We ran DFT-r2SCAN on Be2Zr (P6/mmm) and found that its width of the energy range where the principal components of Re ε differ in sign is 0.00 eV and its average interband ε₂ between 800 and 2500 nm is 26.